Calculated properties

| Formula | Case | Functional | Remark | Difference in gas-referenced transition-state energy between the covered and clean surfaces (covered − clean) [eV] |
|---|---|---|---|---|
| bond cleavage in CH3CH(CH3)OH* yielding CH3CH(CH2)OH* and H* on the (0001) facet of Ru after preadsorption of 1.9 C5H4Et per nm² | 1.59 nm² surface supercell | r2SCAN+rVV10//rev-vdW-DF2 | the same calculation in rev-vdW-DF2 missed its lab check on clean surfaces' barriers; the clean surface's cell may differ in width | 0.43 |
| MoO2Cl2* → MoO2Cl* + Cl* on O-precovered, Si-terminated tetragonal MoSi2(112) (7.3 O/nm²) | 1.24 nm² surface supercell | optB88-vdW//rev-vdW-DF2 | the same calculation in rev-vdW-DF2 missed its lab check on clean surfaces' barriers; the layer has a lower arrangement that the search missed; the surface itself rearranges; may include a further rebuilding of the surface; the clean surface's value is doubtful | -0.53 |
| reaction Mo((CH3)3CN)2(N(CH3)2)2* → Mo(CH3C(CH2)(CH3)N)((CH3)3CN)(N(CH3)2)2* + H* on Mo(110) precovered with 9.1 NH per nm² | 1.75 nm² surface supercell | RPBE//rev-vdW-DF2 | the layer rearranges into a higher form than its reference, and a lower one may exist; getting through the layer probably has a higher barrier; it binds differently on the clean surface | 3.47 |
| the reaction RhCl(PF3)2* + H* → Rh(PF3)2* + HCl* on Rh(111) precovered with 12.7 H per nm² | 1.57 nm² cell | rev-vdW-DF2 | this method missed its lab check on clean surfaces' barriers; the clean surface's cell may differ in width; the clean surface's value is doubtful | 0.21 |